First-principles data

According to HISS, a neutral Ti monovacancy in Ti2NbZn in I4/mmm (36-atom supercell) has a N(E) within ~0.4 eV of EF of 0.630 states/eV per atom.

According to r²SCAN, neutral interstitial H in Zr5Cu3 in P4/mmm (32-atom supercell) (remark: doubtful: the cells may differ in a second way, such as a distortion that only some of them made, so their differences needn't come from the stated change) has a N(E) within ~0.4 eV of EF of 0.761 states/eV per atom.

According to GGA-PBEsol, a substitutional Fe impurity at the Cr site in TiCr in P6_3/mmc (1 out of 18) has a N(E) within ~0.4 eV of EF of 1.131 states/eV per atom.

At the HSE level, a neutral native N interstitial in Hf3TiC2N2 in C2/m (48-atom supercell) shows a N(E) within ~0.4 eV of EF of 0.229 states/eV per atom.

At the HSE level, Sc2Co3Ga in R-3m (remark: doubtful: a missing or small moment may come from starting with too little spin, or none) shows a N(E) within ~0.4 eV of EF of 0.710 states/eV per atom.

At the rVV10 level, Ti2NbMo5 in I4/mmm shows a N(E) within ~0.4 eV of EF of 1.018 states/eV per atom.

According to GGA-PBEsol, Ga substituting for B (next to 3 As and 1 P) in In3B3P5As in P3m1 (1 in 9) has a N(E) within ~0.4 eV of EF of 0.124 states/eV per atom.

At the SCAN+rVV10 level, Pt substituting for Pd (site 2 of 5) in ScNbPd14 in P4/mmm (1 in 28) shows a N(E) within ~0.4 eV of EF of 0.943 states/eV per atom.

According to HSE, Ta3Si5C8 in P3m1 has a N(E) within ~0.4 eV of EF of 0.223 states/eV per atom.

At the r²SCAN+rVV10 level, a substitutional Pt impurity at the Ni site (site 4 of 4) in Ni9Sn2Sb in P4/mmm (1 out of 36) shows a N(E) within ~0.4 eV of EF of 0.597 states/eV per atom.

According to HSE, Bi2AsSe in R-3m has a N(E) within ~0.4 eV of EF of 0.470 states/eV per atom.

At the r²SCAN-L level, a substitutional P impurity at the C site in TaMoCN in P-3m1 (1 out of 8) shows a N(E) within ~0.4 eV of EF of 0.341 states/eV per atom.

According to N12, a substitutional Zn impurity at the Ga site (site 3 of 4) in Ga4AlPSb4 in R3m (1 out of 12) has a N(E) within ~0.4 eV of EF of 0.144 states/eV per atom.

At the MS-PBEl level, TaNbC in P3m1 shows a N(E) within ~0.4 eV of EF of 0.334 states/eV per atom.

According to r²SCAN, Zr3Se2 in Fmmm has a N(E) within ~0.4 eV of EF of 0.417 states/eV per atom.

According to GGA-PBEsol, a neutral Bi-on-Sn antisite defect in AuSnBi in F-43m (24-atom supercell) has a N(E) within ~0.4 eV of EF of 0.363 states/eV per atom.

At the HSE12 level, a neutral Ag vacancy in CaAg2 in Imma (24-atom cell) shows a N(E) within ~0.4 eV of EF of 0.348 states/eV per atom.

According to r²SCAN+rVV10, a substitutional Ir impurity at the Co site (next to 5 Si and 3 V) in VCo2Si3 in R3m (1 out of 8) has a N(E) within ~0.4 eV of EF of 0.466 states/eV per atom.

At the GGA-PBEsol level, a substitutional As impurity at the C site in Y2CSe in P6_3/mmc (1 out of 8) shows a N(E) within ~0.4 eV of EF of 0.154 states/eV per atom.

According to r²SCAN, a substitutional Ta impurity at the Zr site (14-fold site) in Zr3AlN in Cmcm (1 out of 18) has a N(E) within ~0.4 eV of EF of 0.545 states/eV per atom.

According to TM, ZrPtAl in P-62c (remark: doubtful: the average over energy may be far from the value at the Fermi level itself, and can even change the other way) has a N(E) within ~0.4 eV of EF of 0.465 states/eV per atom.

At the HSE level, Sn2TiPtS4Te4 in Cm shows a N(E) within ~0.4 eV of EF of 0.186 states/eV per atom.

At the HSE level, Zr2Ni2GeSb in I-42d shows a N(E) within ~0.4 eV of EF of 0.302 states/eV per atom.

According to LDA, antiperovskite MgCo3C has a N(E) within ~0.4 eV of EF of 0.967 states/eV per atom, a spin polarization near the Fermi level of -22.62 % and a largest local spin magnetic moment μ_spin of 0.298 μ_B.

At the AM05 level, Mn22AuC6 in R3m (remark: doubtful) shows a N(E) within ~0.4 eV of EF of 1.067 states/eV per atom, a spin polarization near the Fermi level of 3.59 % and a largest local spin magnetic moment μ_spin of 2.034 μ_B.

According to HSE, a neutral B monovacancy in Y3Fe2B2N3 in I4/mmm (50-atom supercell) has a N(E) within ~0.4 eV of EF of 0.180 states/eV per atom, a spin polarization near the Fermi level of -5.06 %, a total spin moment ms of the cell of 20.42 μ_B and a largest local spin magnetic moment μ_spin of 2.629 μ_B.

According to r²SCAN, MgRuCoGe in F-43m has a N(E) within ~0.4 eV of EF of 0.541 states/eV per atom.

At the optB88-vdW level, a substitutional Sb impurity at the Se site (site 1 of 9) in Hf5Se9Te in P3m1 (1 out of 27) shows a N(E) within ~0.4 eV of EF of 0.205 states/eV per atom.

According to r²SCAN, a neutral Mg vacancy (next to 2 Ag, 5 La, 4 Mg and 1 Pt) in Mg4La2PtAg in Amm2 (32-atom cell) has a N(E) within ~0.4 eV of EF of 0.600 states/eV per atom.

According to HSE, RuIr3 in Pm-3m has a N(E) within ~0.4 eV of EF of 0.650 states/eV per atom.

At the HSE level, a neutral Sr monovacancy in Ba3Sr in Cmcm (32-atom supercell) shows a N(E) within ~0.4 eV of EF of 1.290 states/eV per atom.

At the r²SCAN+D3(BJ)-ATM level, neutral interstitial H in Zr5Ge4 in P6_3/mcm (36-atom supercell) shows a N(E) within ~0.4 eV of EF of 0.423 states/eV per atom.